formula; symmetry; theory; result; expt.
ReC (rhenium monocarbide); P-6m2; PBE; "density 16.30 g/cm³; energy above competing phases 219 meV/atom; cohesive energy 7.63 eV/atom; states at Fermi level 0.39 per eV per atom"; -
Ge2SeSF4; Imm2; r2SCAN+D4; "density 3.82 g/cm³; energy above competing phases 65 meV/atom"; -
KMo2O6; Fm-3m; r2SCAN; "density 4.75 g/cm³; energy above competing phases 50 meV/atom; cohesive energy 5.39 eV/atom; states at Fermi level 0.16 per eV per atom"; -
CoSiP3; P21; r2SCAN; "density 4.07 g/cm³; energy above competing phases 135 meV/atom; cohesive energy 4.20 eV/atom"; -
monoclinic Sm2SiO4Te; -; r2SCAN; "density 6.45 g/cm³; energy above competing phases 7 meV/atom"; Sm2SiO4Te (monoclinic): density = 6.5 g/cm³ (single crystal, 153 K, calculated from X-ray cell)
AlO(NO3); P21/m; r2SCAN+rVV10; "density 2.52 g/cm³; energy above competing phases 53 meV/atom; cohesive energy 4.80 eV/atom"; -
PbO (lead(II) oxide); C2/c; r2SCAN+rVV10; "density 9.78 g/cm³; energy above competing phases 25 meV/atom; cohesive energy 4.22 eV/atom"; "PbO (phase not stated): density = 9.53 g/cm³ (specific gravity; yellow lead oxide, sold as litharge); PbO (red, P4/nmm): cohesive energy = 3.4214 eV per atom (0 K)"
PtGaGe; P4/nmm; r2SCAN; "density 10.49 g/cm³; energy above competing phases 16 meV/atom; cohesive energy 4.60 eV/atom; states at Fermi level 0.33 per eV per atom"; -
RbBrF6; R-3m; r2SCAN; density 3.50 g/cm³; -
CsMo3S3; P63/m; r2SCAN+rVV10; "density 5.24 g/cm³; energy above competing phases -64 meV/atom; cohesive energy 4.97 eV/atom"; -
BaMgGeS4; I-4; r2SCAN; "density 3.24 g/cm³; energy above competing phases 42 meV/atom; cohesive energy 4.18 eV/atom"; -
PtTeSe; P3m1; optB86b-vdW; "density 9.84 g/cm³; energy above competing phases 7 meV/atom; states at Fermi level 0.35 per eV per atom"; -
gamma-Ge3N4; Fd-3m; r2SCAN; "density 6.56 g/cm³; energy above competing phases 108 meV/atom; cohesive energy 4.46 eV/atom"; density = 6.57 g/cm³ (γ, spinel)
HfZrSeS5; Pm; r2SCAN+rVV10; "density 4.99 g/cm³; cohesive energy 5.23 eV/atom"; -
B3AsP2; R3m; r2SCAN; "density 3.80 g/cm³; energy above competing phases 39 meV/atom; cohesive energy 5.03 eV/atom"; -
Ba5In5Pb; P-6m2; r2SCAN; "density 6.04 g/cm³; energy above competing phases 32 meV/atom; cohesive energy 2.91 eV/atom; states at Fermi level 0.35 per eV per atom"; -